Simulation summary

Formula & Space group & Case & Method & Remark & Result \\
\hline
a-SiO₂ with 4.1 Si-CH₃ groups/nm² & - & etch step (*O)2Si(CH3)2 + HF(g) + H2O(g) → (*O)2SiF(CH3) + CH4(g) + H2O(g) (HF replacing CH3, with H2O as the proton's relay), attack on the 1.85 Å bond of the Si with pre-reaction bonds to O (1.64, 1.65 Å) and C (1.84, 1.85 Å), in a cell of 1.45 nm² & r2SCAN+rVV10 & this method missed its lab check on barriers; may include the release of crowding strain; one patch of a glass that a learned potential made; one site of one small amorphous model & activation energy from the adsorbed state 1.96 eV; TS energy relative to isolated reactants 0.92 eV; E(TS) − E(adsorbed products) 3.06 eV \\
the reaction MoF5* + B* → MoF4* + BF* on Mo(110) & - & - & harmonic transition-state theory on optB88-vdW//rev-vdW-DF2 & the same calculation in rev-vdW-DF2 missed its lab check on barriers; a lower path, on which other bonds change too, may exist & log10 k_fwd (s⁻¹ per site, unit coverages) at 200 °C 1.2; log10 k_fwd (s⁻¹ per site, unit coverages) at 300 °C 3.3; log10 k_fwd (s⁻¹ per site, unit coverages) at 400 °C 4.8; log10 of the site-normalized backward rate constant in s⁻¹ at unit coverages, 300 °C -5.9 \\
hydroxylated monoclinic HfO₂(1̄11) surface (2.3 terminal OH/nm², 2.3 bridging OH/nm²) & - & surface Hf atom (bonded to 7 O; 1.5 Å below the adsorbate-free surface's top heavy atom) beside intact adsorbed O3, at a coverage of 0.76/nm² & r2SCAN+rVV10 & - & length of the shortest hafnium–oxygen bond 2.11 Å; maximum bond distance r_max(Hf–O) 2.29 Å \\
wurtzite AlN with 25% La on the cation sublattice, the La atoms occupying only every other basal plane & - & Al₃₆La₁₂N₄₈ supercell, zero stress & r2SCAN+rVV10 & - & mean Al charge state from Bader partitioning, positive for electron loss 2.47 e; mean La charge state from Bader partitioning, positive for electron loss 1.76 e; mean N charge state from Bader partitioning, positive for electron loss -2.29 e \\
an O vacancy holding one H in amorphous In-Ga-Zn oxide (In:Ga:Zn = 1:1:2) & - & charge +1, with H bonded to Ga at 1.66 Å, Zn at 1.77 Å, and 2.79 Å from the nearest O & r²SCAN & a learned potential made the glass; this method's wavenumbers just missed their lab check & harmonic ν_max of H 1589 cm⁻¹; Bader atomic charge of H -0.45 e \\
Bi_ad on free-standing ML 2H-WS₂ & - & - & dielectric-dependent range-separated hybrid r2SCAN & - & charge state with the lowest formation energy at midgap EF 0.00 e; maximum stable charge state 1 e; lowest stable charge state 0.00 e \\
an interstitial O2 molecule in amorphous InGaZnO4 (cooled at 3 K/ps) & - & at a site beside a void where it rests at charge 0 as a triplet O2 molecule, with O bonded to no metal, and O bonded to no metal & DD-PBE0 & a learned potential made the glass; not checked against measurements, and a related check on crystals missed; one site in one model & charge-state transition level (0/-2) under the CBM 0.95 eV; charge-state transition level (0/-1) under the CBM 1.11 eV; charge-state transition level (-1/-2) under the CBM 0.79 eV \\
AlH₃F(a) → AlH₂F(a) + H(a) on IrAl(110)-Al/Ir & - & - & harmonic transition-state theory on optB88-vdW//rev-vdW-DF2 & the same calculation in rev-vdW-DF2 missed its lab check on barriers; a bond is so stretched that an adsorbate may be little more than its pieces; the barrier may be too low, as DFT didn't follow the whole path & log10 of the site-normalized backward rate constant in s⁻¹ at unit coverages, 300 °C 7.7 \\
4H-silicon carbide & - & Cu_C defect, 4H, C(k) site, q = +3, off-center Cu, no phonon-carrier scattering, orientational average & r2SCAN + T-matrix and Boltzmann transport & this method missed its lab check on dopants that give free carriers; the defect's scattering is probably a little low; may not be converged in the phonon mesh; rough, as it's largely extrapolated to long waves & lattice thermal conductivity at 300 K for a defect concentration of 1 × 10²¹ cm⁻³ 52.5 W m⁻¹ K⁻¹ \\
clean (111) facet of Ir & - & butanethiol adsorbed, 1.02 nm² of surface per supercell & RPBE//r2SCAN+rVV10 & not checked against measurements & molecular adsorption energy, E(surface + molecule) − E(surface) − E(molecule) -0.32 eV \\
SiH₃SiH₂(ads) → SiH₃(ads) + SiH₂(ads) on δ-Ni₂Si(100) with Ni termination, axes b < a < c & - & - & harmonic transition-state theory on optB88-vdW//rev-vdW-DF2 & the same calculation in rev-vdW-DF2 missed its lab check on barriers; a bond is so stretched that an adsorbate may be little more than its pieces; the barrier may be too low, as DFT didn't follow the whole path & log10(kf/s⁻¹) at 200 °C 8.8; log10(kf/s⁻¹) at 300 °C 9.4; log10(kf/s⁻¹) at 400 °C 9.9 \\
RuAl(110) (clean surface) & - & surface Ru atom (bonded to 6 Al and 4 Ru, and to Cl and Al of the adsorbate; 0.1 Å above the adsorbate-free surface's top heavy atom) beside intact adsorbed AlMe2Cl, at a coverage of 1.00/nm² & RPBE ΔSCF on r2SCAN+rVV10 geometries & its lab check passed, but had no case like this; its calibration, in a metal, may not carry over; at best metastable, as a reacted form is lower & Ru 3d5/2 core-electron binding energy (CEBE) from EF on a scale anchored to one measured line 278.81 eV \\
elementary step HCOOH* → CHOH* + O* on EtCp-covered Ru(0001) (1.9 EtCp nm⁻²) & - & slab area 1.59 × 10⁻¹⁴ cm² per cell & harmonic transition-state theory on optB88-vdW//rev-vdW-DF2 & the same calculation in rev-vdW-DF2 missed its lab check on clean surfaces' barriers; any barrier to entering the layer is left out & log₁₀ of the reaction probability per gas-surface collision at 300 °C, without blocking by the layer -4.0 \\
reaction cyclo[C(CH3)CH2CH2CHCH]* → MeCpH* + H* on Sc/Si-terminated ScSi(010) (axes c < a < b) & - & MeCpH: 1-methylcyclopentadiene & RPBE//rev-vdW-DF2 & not checked against measurements; the program warned about an electronic state & energy of reaction with all species adsorbed separately 0.31 eV \\
scission of chemisorbed TiCl into adsorbed Ti and Cl on C54-TiSi₂(111) terminated by Si & - & - & optB88-vdW//rev-vdW-DF2 & the same calculation in rev-vdW-DF2 missed its lab check & forward activation barrier from the adsorbed reactant 1.29 eV \\
amorphous MoO₃ with an OH density of 4.1 nm⁻², as a model of native Mo oxide & - & tetrakis(dimethylamido)hafnium adsorbed on a full inhibitor layer of aniline (bound by aniline + OH* → C6H6N* + H2O; 2.7 per nm²), less one molecule per cell,, 1.46 nm² of surface per supercell & HSE06-D3(BJ)//r2SCAN+rVV10 & not checked against measurements; one patch of a glass that a learned potential made & molecular adsorption energy, E(surface + molecule) − E(surface) − E(molecule) -1.92 eV \\
clean Cu(100) single-crystal surface & - & ordered monolayer of the phosphonic acid C2H7O3P (R-PO(OH)2 → RPO3H* + ½ H2, R = ethyl), 5.26 molecules/nm², 2 per cell & rev-vdW-DF2 & not checked against measurements & work function of the bare surface 4.81 eV \\
isolated neutral Be–Pd atom pair & - & energetically most favorable electronic state identified & scalar-relativistic r2SCAN & - & gap from the lowest to the next electron configuration found with the atoms 0.125 Å apart 0.48 eV; gap from the lowest to the next electron configuration found with the atoms 0.15 Å apart 0.43 eV; gap from the lowest to the next electron configuration found with the atoms 0.2 Å apart 0.27 eV; gap from the lowest to the next electron configuration found with the atoms 0.25 Å apart 0.68 eV; gap from the lowest to the next electron configuration found with the atoms 0.5 Å apart 0.93 eV; gap from the lowest to the next electron configuration found with the atoms 0.6 Å apart 0.75 eV \\
YAG (YAG) & Ia3̄d, cubic & W_Y defect & r2SCAN with HSE06 band edges & the carriers may be the host's own; a charge may not be stable & minimum stable charge state -1 e \\
epsilon-nickel nitride & - & - & r2SCAN + Boltzmann transport with electron-phonon scattering & this method missed its lab check on Hall coefficients for a constant mean free path; so anisotropic that a polycrystal's value can lie far from the mean & initial slope dρ_H/dB of the ordinary Hall resistivity for B ∥ a at 295 K (negative if electron-like) 0.665 ×10⁻¹⁰ m³/C; low-field ordinary Hall coeff. (295 K, B ∥ c, n-type negative) 5.53 ×10⁻¹⁰ m³/C; direction-averaged ordinary low-field Hall coefficient RH at 295 K (negative for electrons) 2.29 ×10⁻¹⁰ m³/C; Hall mobility μH limited by electron-phonon scattering (T = 295 K, from orientationally averaged quantities) 8.1 cm2/V·s \\
Si (silicon) & - & Geᵢ defect, charge +1, spin 1/2, about C3v symmetry, nucleus: Ge with 7 Si at 2.46 to 2.71 Å, part of the defect and with the most spin & HSE & this charge is never the stable one; probably depends on the cell's size; the isotropic part lacks core polarization & isotropic hyperfine coupling A_iso of the ⁷³Ge nucleus -4.50 MHz; anisotropic ⁷³Ge hyperfine coupling constant b (A∥ = a + 2b) -10.8 MHz \\
gas-phase ion-pair dissociation e⁻ + MoF₃Cl → MoF₂Cl⁺ + F⁻ + e⁻ & - & - & PBE0-D3(BJ)//ωB97X-D3(BJ) & not checked against measurements & thermochemical threshold at 0 K 10.52 eV \\
the reaction MoOI4* → MoOI3* + I* on Si-terminated tetragonal MoSi2(112) & - & - & optB88-vdW//rev-vdW-DF2 & the same calculation in rev-vdW-DF2 missed its lab check; the surface itself rearranges & forward activation barrier from the adsorbed reactant 0.14 eV \\
SrPdTl₂ intermetallic & Cmcm, orthorhombic & r2SCAN-optimized geometry with lattice parameters a < c < b & HSE06 + Boltzmann transport with a constant mean free path & the same calculation in r2SCAN missed its lab check & 295 K Hall concentration (unsigned, from the mean Hall coefficient) 4.95 ×10²² cm⁻³; μ_Hall/ℓ (T = 295 K, MFP ℓ in nm) 0.789 cm2/V·s \\
monolayer GaSe-type GaTe on a polar monolayer of α-In2Se3 & - & 1×1 on 1×1 cells, the polar layer strained to fit & r2SCAN+rVV10 & not checked against measurements & biaxial strain of the α-In2Se3 layer 0.90 %; magnitude of the electrostatic potential step across a lone α-In2Se3 layer on this lattice 1.346 V; biaxial strain of the GaSe-type GaTe layer 0.00 % \\
α-Al₂O₃(0001) (hydroxylated, 15.3 μ-OH/nm²) & - & ordered monolayer of the silanetriol C11H26O3Si (O-H* + R-Si(OH)3 → O-Si(OH)2R* + H2O, R = undecyl), 3.41 molecules/nm², 2 per cell & optB88-vdW on rev-vdW-DF2 geometries & not checked against measurements; the silanes aren't cross-linked & per-molecule reaction energy ΔEr (from the uncoated surface and gaseous reactant, ΔEr < 0 favorable) -1.67 eV \\
the gas-phase reaction GaMe2(OEt) → GaMe2 + OEt & - & - & r2SCAN-D4//PBE0-D3(BJ) & not checked against measurements & DH_298 (bond dissociation enthalpy) 374.7 kJ mol⁻¹ \\
amorphous multicomponent oxide with In, Ga and Zn cations in a mole ratio of 2:1:1 & - & O atom (neighbours Ga at 1.83 Å (which has 4 O), Ga at 1.92 Å (4 O), Zn at 2.02 Å (4 O), Zn at 2.03 Å (4 O); 2.63 Å from the defect) at an O vacancy holding two H (charge 0; as two H on metals; the missing O was bonded to 2 Ga and 1 Zn; nearest metals Ga at 1.9 Å, Zn at 1.9 Å, Ga at 2.2 Å, Ga at 2.8 Å and In at 3.6 Å) & HSE06 ΔSCF on r2SCAN geometries & not checked against measurements; a learned potential made the glass; includes a lasting rearrangement of the glass & O 1s chemical shift in binding energy, referenced to the average of all O sites in the defect-free film 0.16 eV \\
the gas-phase ion-pair formation e⁻ + RuFCl → RuCl⁺ + F⁻ + e⁻ & - & - & PBE0-D3(BJ)//ωB97X-D3(BJ) & not checked against measurements & thermochemical threshold at 0 K 9.74 eV \\
vacuum-separated ZrO₂ (111) slab containing 5 cation planes and constructed from the non-centrosymmetric orthorhombic structure (space group Pca2_1) & - & polar axis [001], adsorbed species: NH₂⁻ (positive face) and H⁺ (negative face), 1 each per 46 Å² & LDA on r2SCAN+rVV10 geometries & not checked against measurements & surface energy γ (mean of both faces, relative to the crystal and free NH3 at 0 K) 1.17 J/m²; energy with respect to the bulk monoclinic (P21/c) phase and isolated NH₃ at 0 K 374.1 meV per cation; energy of the parent bulk crystal relative to the bulk monoclinic (P21/c) phase 40.1 meV per cation; reaction energy relative to the bare film per pair of charges added to the surfaces, with uptake of NH₃ (negative if favorable) -2.081 eV \\
Pt_ad on free-standing ML 2H-WSe₂ & - & - & HSE & such sites, shapes and spins missed their lab check & height of the Pt atom above the outermost atomic plane (q = 0) 1.22 Å; Pt Bader charge, charge state 0 -0.20 e; μ_spin, net, at charge -1 1 μ_B; Pt–Se bond length to the nearest neighbor (q = -1) 2.42 Å; height of the Pt atom above the outermost atomic plane (q = -1) 1.38 Å; Pt Bader charge, charge state -1 -0.42 e \\
isolated neutral Be–Lu atom pair & - & lowest-lying state found, unrestricted orbitals & scalar-relativistic r2SCAN & - & twice the total spin projection (2S_z) at 1 Å 1; twice the total spin projection (2S_z) at 1.1 Å 1; twice the total spin projection (2S_z) at 1.2 Å 1; twice the total spin projection (2S_z) at 1.3 Å 1; twice the total spin projection (2S_z) at 1.4 Å 1; twice the total spin projection (2S_z) at 1.5 Å 1 \\